Calculated properties

Crystal  Symmetry  Case  experiment  Method  Remark  Result
LaRe₂  Fd3̄m  -  -  DFT-PBE  -  magnetic moment 0.00 μB/atom
CdTe, doped with 10^17.75 cm⁻³ Li, grown at 1000 °C with anion share 1  -  -  -  Ours   (r2SCAN)  in holes, at the solubility limit  log10 of the doping limit per cm³ 20.40
Pt₃TlGa₂  P6/mmm  -  -  DFT-PBE  -  volume 18.6 Å³/atom
Ta₂Be  I4/mcm  -  -  DFT (r2SCAN)  -  magnetic moment 0.00 μB/atom
KAgBr₃  R3̄c  -  -  PET-MAD corrected by r2SCAN+rVV10, by classical dynamics  an upper limit  log tracer diffusion coefficient of Ag (or its upper limit) at 600 K in the perfect crystal -8.31 log₁₀ of cm²/s
AlSbO₄  P2/c  -  -  r2SCAN+rVV10  -  magnetic moment 0.00 μB/atom
matlockite-type BaClF  -  -  -  TASK  -  calculated excess of the least direct gap over the band gap in TASK 0.00 eV
La3Pd4  R-3  -  -  DFT (r2SCAN)  -  density 8.50 g/cm³; energy above competing phases 8 meV/atom; cohesive energy 4.88 eV/atom; states at Fermi level 0.60 per eV per atom
Cu2ZnGeO4  Pc  -  -  hybrid DFT (HSE06)  -  calculated least direct gap 1.34 eV
BaCdZnF6  Cmcm  -  -  DFT (r2SCAN)  -  magnetic moment 0.00 μB/atom
KTh₃As₄  R3̄m  -  -  DFT (r2SCAN)  -  volume 29.8 Å³/atom
2H-AlGaN₂ voltage-blocking layer 5 µm thick with 1.2e16 cm-3 doping  -  -  -  PBE bands corrected to HSE06 with PBE electron-phonon scattering, in energy-diffusion and device equations  -  breakdown voltage 1530 V; peak field at breakdown 3.68 MV/cm
MgInAlO₄  Imma  -  -  r2SCAN+rVV10  -  volume 11.1 Å³/atom
CsScF3  R-3m  -  -  r2SCAN+rVV10  -  volume 16.6 Å³/atom
Ra3BiBO3  Pmn21  (101) surface  -  r2SCAN+rVV10  -  surface energy 0.47 J/m2
TlCl3  C2/m  -  density 4.7 g/cm³ (monoclinic), cohesive energy 2.23 eV per atom (heats of formation)  r2SCAN+rVV10  -  density 4.66 g/cm³; cohesive energy 2.51 eV/atom
Zr₂HgH₂  I4/mmm  -  -  r2SCAN+rVV10  -  magnetic moment 0.00 μB/atom
CrB-type ZrAl(130) surface  Cmcm  -  -  DFT (r2SCAN)  -  surface energy 1.90 J/m2
Ni₃RhGa₃Ge(31̄2̄1) surface  R3  -  -  DFT (r2SCAN)  on the NiRhGa2 side of (3−1−21), nearest to Ni and Rh  energy of CH4's fragments side by side in r2SCAN 0.37 eV
zircon-type ScPO₄  I4₁/amd  -  -  DFT (r2SCAN)  -  formation energy -3.17 eV/atom
Si with 10% Ge, doped with 10^20.22 cm⁻³ Ga, grown at 600 °C  -  -  -  VASP (PBEsol with hybrid band edges)  -  log10 of the holes per cm³ 20.20; log10 of the solubility per cm³ 18.78; supersaturation 0.532 eV
NaLuO2  P-3m1  -  -  DFT-PBEsol  -  density 7.10 g/cm³
CsLi3O2  P-3m1  -  -  DFT (r2SCAN)  -  density 4.18 g/cm³; energy above competing phases 175 meV/atom; cohesive energy 3.44 eV/atom
GdOCl  P4/nmm  -  -  DFT (r2SCAN)  -  density 6.62 g/cm³; energy above competing phases -155 meV/atom; cohesive energy 6.10 eV/atom